| formula | space group | case | theory | remark | result |
|---|---|---|---|---|---|
| CuAu-ordered InAlAs$_{2}$ | - | iron on the indium site (Fe$_{In}$) | r2SCAN+rVV10 with HSE06 band edges | - | (0/−1) charge transition level above the VBM 0.85 eV; (0/−1) charge transition level below the CBM 0.67 eV |
| tetragonal WOF$_{4}$ | I4, #79 | nitrogen on the oxygen site (N$_{O}$) | DD-RSH-CAM | further charges may be stable | (0/−1) charge transition level above the VBM 5.33 eV; (0/−1) charge transition level below the CBM 3.71 eV |
| beta-germanium diselenide | - | Dy incorporated on the Ge sublattice, 4e (0.17, 0.15, 0.28) | HSE06 | 4f levels left out | (+1/−1) charge transition level above the VBM 1.01 eV; (+1/−1) charge transition level below the CBM 1.51 eV |
| tetragonal ZrO$_{2}$ | - | interstitial magnesium atom (Mg$_{i}$) | HSE06 | further charges may be stable | (+2/+1) charge transition level above the VBM 5.22 eV; (+2/+1) charge transition level below the CBM 0.51 eV |
| tetragonal DyBi$_{2}$O$_{4}$I | P4/mmm, #123 | magnesium on the dysprosium site (Mg$_{Dy}$) | HSE06 | 4f levels left out | (0/−1) charge transition level above the VBM 0.01 eV; (0/−1) charge transition level below the CBM 2.15 eV |
| Li8N2Se | I41md | Se on N's site | r2SCAN with HSE06 band edges | - | (+1/0) charge transition level above the VBM 2.99 eV; (+1/0) charge transition level below the CBM 0.01 eV |
| triclinic MgGe$_{2}$O$_{5}$ | P$\bar{1}$, #2 | oxygen vacancy (V$_{O}$), Wyckoff position 2i (0.12, 0.95, 0.25) | r2SCAN with HSE06 band edges | further charges may be stable | (+2/0) charge transition level above the VBM 2.94 eV; (+2/0) charge transition level below the CBM 1.72 eV; (0/−1) charge transition level above the VBM 4.55 eV; (0/−1) charge transition level below the CBM 0.11 eV |
| tetragonal Cd$_{4}$TeSe$_{2}$S | I$\bar{4}$2m, #121 | selenium vacancy (V$_{Se}$) | HSE06 | further charges may be stable | (+2/0) charge transition level above the VBM 1.13 eV; (+2/0) charge transition level below the CBM 0.43 eV |